Calculated properties

We ran r2SCAN on orthorhombic Pca2_1 Hf0.5Zr0.5O2 with Al and Gd on 6.25% and 6.25% of the cation sites and compensating V_O on 3.12% of the O sites (0 GPa, Hf14Zr14Al2Gd2O62 quasirandom supercell, single configuration, single domain, 1-axis on the long axis, 3-axis on the polarization vector as defined from cubic fluorite) (remark: not checked against measurements; uncertain, as one strain is very soft) and found that its piezoelectric coefficient d31 is 4.0 pm/V, its piezoelectric coefficient d32 is -4.3 pm/V, its piezoelectric coefficient d15 is -3.7 pm/V and its piezoelectric coefficient d24 is 28.3 pm/V. When polar orthorhombic (Pca21) Hf0.5Zr0.5O2 with Ce on 25% of the cation sites (stress-free, one quasi-random Hf12Zr12Ce8O64 cell, single domain, axis 1 the long one and 3 along the polarization as counted from fluorite) is calculated with PBEsol (remark: not checked against measurements), the piezoelectric coefficient d31 is 0.5 pm/V, the piezoelectric coefficient d32 is -1.7 pm/V, the piezoelectric coefficient d15 is -0.2 pm/V and the piezoelectric coefficient d24 is 11.0 pm/V. When Mg-V co-doped wurtzite AlN with 33.3% Mg and 16.7% V on the cation sites (fully relaxed, single Al24Mg16V8N48 SQS, single domain) is calculated with HSE06 (remark: the same calculation in r2SCAN+rVV10 missed its lab check), the piezoelectric coefficient d31 is -5.4 pm/V and the piezoelectric coefficient d15 is -1.5 pm/V. We ran PBEsol on polar orthorhombic (Pca21) Hf0.5Zr0.5O2 with Te on 12.5% of the cation sites (stress-free, one quasi-random Hf14Zr14Te4O64 cell, single domain, axis 1 the long one and 3 along the polarization as counted from fluorite) (remark: not checked against measurements) and found that its piezoelectric coefficient d31 is -3.5 pm/V, its piezoelectric coefficient d32 is -1.7 pm/V, its piezoelectric coefficient d15 is -4.4 pm/V and its piezoelectric coefficient d24 is 7.2 pm/V. When wurtzite GaN with Li on 12.5% of the cation sites and Ti on 25% of the cation sites (stress-free, one quasi-random Ga30Ti12Li6N48 cell, single domain) is calculated with r2SCAN (remark: the same calculation in r2SCAN+rVV10 missed its lab check), the piezoelectric coefficient d31 is -2.8 pm/V and the piezoelectric coefficient d15 is -1.6 pm/V. We ran r2SCAN+rVV10 on polar orthorhombic (Pca21) Hf0.5Zr0.5O2 with La on 6.25% of the cation sites and P on 6.25% of the cation sites (stress-free, one quasi-random Hf14Zr14La2P2O64 cell, single domain, axis 1 the long one and 3 along the polarization as counted from fluorite) (remark: not checked against measurements; the polar phase is strongly distorted; a more distorted form of the stress-free polar phase is lower; uncertain, as one strain is very soft) and found that its piezoelectric coefficient d31 is 12.8 pm/V, its piezoelectric coefficient d32 is -27.1 pm/V, its piezoelectric coefficient d15 is 20.2 pm/V and its piezoelectric coefficient d24 is 4.5 pm/V. We ran LDA on cation-deficient wurtzite Al0.67Sc0.33N with 4.17% of cation sites vacant to compensate Hf on 12.5% of cation sites (fully relaxed, single Al24Sc16Hf6N48 SQS, single domain) (remark: the same calculation in r2SCAN+rVV10 missed its lab check) and found that its piezoelectric coefficient d31 is -33.5 pm/V and its piezoelectric coefficient d15 is -0.9 pm/V. When orthorhombic Pca2_1 ZrO2 with Y and Ti on 6.25% and 3.12% of the cation sites and compensating V_O on 1.56% of the O sites (0 GPa, Zr29Y2TiO63 quasirandom supercell, single configuration, single domain, 1-axis on the long axis, 3-axis on the polarization vector as defined from cubic fluorite) is calculated with r2SCAN+rVV10 (remark: not checked against measurements; uncertain, as one strain is very soft), the piezoelectric coefficient d31 is -2.4 pm/V, the piezoelectric coefficient d32 is -3.1 pm/V, the piezoelectric coefficient d15 is -2.4 pm/V and the piezoelectric coefficient d24 is 9.8 pm/V. When polar orthorhombic (Pca21) HfO2 with Sc on 18.8% of the cation sites and compensating vacancies on 4.69% of the O sites (stress-free, one quasi-random Hf26Sc6O61 cell, single domain, axis 1 the long one and 3 along the polarization as counted from fluorite) is calculated with LDA (remark: not checked against measurements; the polar phase is strongly distorted; a more distorted form of the stress-free polar phase is lower), the piezoelectric coefficient d31 is 25.4 pm/V, the piezoelectric coefficient d32 is -6.1 pm/V, the piezoelectric coefficient d15 is 4.5 pm/V and the piezoelectric coefficient d24 is 18.7 pm/V. We ran PBEsol on cation-deficient wurtzite Zn0.67Mg0.33O with 2.08% of cation sites vacant to compensate Sn on 2.08% of cation sites (fully relaxed, single Zn30Mg16SnO48 SQS, single domain) (remark: the same calculation in r2SCAN+rVV10 missed its lab check; uncertain, as one strain is very soft; linear only in small strains) and found that its piezoelectric coefficient d31 is -12.6 pm/V and its piezoelectric coefficient d15 is -10.4 pm/V. We ran HSE06 on Sc-substituted wurtzite AlN (41.7% cation-site substitution) (fully relaxed, single Al28Sc20N48 SQS, single domain) (remark: uncertain, as one strain is very soft) and found that its piezoelectric coefficient d31 is -14.0 pm/V and its piezoelectric coefficient d15 is -1.9 pm/V. We ran r2SCAN+rVV10 on polar o-HfO2 with 37.5% of the cations replaced by Ce (0 GPa, Hf20Ce12O64 quasirandom supercell, single configuration, single domain, 1-axis on the long axis, 3-axis on the polarization vector as defined from cubic fluorite) (remark: not checked against measurements; the polar phase is strongly distorted) and found that its piezoelectric coefficient d31 is 12.0 pm/V, its piezoelectric coefficient d32 is 2.3 pm/V, its piezoelectric coefficient d15 is 2.9 pm/V and its piezoelectric coefficient d24 is 11.9 pm/V. We ran PBEsol on vacancy-compensated La-doped Pca2₁ Hf0.5Zr0.5O2, La on 12.5% of cation sites and vacancies on 3.12% of O sites (0 GPa, Hf14Zr14La4O62 quasirandom supercell, single configuration, single domain, 1-axis on the long axis, 3-axis on the polarization vector as defined from cubic fluorite) (remark: not checked against measurements) and found that its piezoelectric coefficient d31 is -1.9 pm/V, its piezoelectric coefficient d32 is -4.4 pm/V, its piezoelectric coefficient d15 is 0.9 pm/V and its piezoelectric coefficient d24 is 8.2 pm/V. When wurtzite GaN with Ca on 16.7% of the cation sites and Si on 16.7% of the cation sites (stress-free, one quasi-random Ga32Ca8Si8N48 cell, single domain) is calculated with PBEsol (remark: the same calculation in r2SCAN+rVV10 missed its lab check), the piezoelectric coefficient d31 is -2.3 pm/V and the piezoelectric coefficient d15 is -4.3 pm/V. When vacancy-compensated Sc-doped Pca2₁ ZrO2, Sc on 12.5% of cation sites and vacancies on 3.12% of O sites (0 GPa, Zr28Sc4O62 quasirandom supercell, single configuration, single domain, 1-axis on the long axis, 3-axis on the polarization vector as defined from cubic fluorite) is calculated with r2SCAN (remark: not checked against measurements; the polar phase is strongly distorted), the piezoelectric coefficient d31 is 2.7 pm/V, the piezoelectric coefficient d32 is -5.2 pm/V, the piezoelectric coefficient d15 is -0.1 pm/V and the piezoelectric coefficient d24 is 12.8 pm/V. When polar orthorhombic (Pca21) ZrO2 with Ce on 25% of the cation sites (stress-free, one quasi-random Zr24Ce8O64 cell, single domain, axis 1 the long one and 3 along the polarization as counted from fluorite) is calculated with PBEsol (remark: not checked against measurements; the polar phase is strongly distorted), the piezoelectric coefficient d31 is 10.1 pm/V, the piezoelectric coefficient d32 is -1.7 pm/V, the piezoelectric coefficient d15 is 4.9 pm/V and the piezoelectric coefficient d24 is 17.0 pm/V.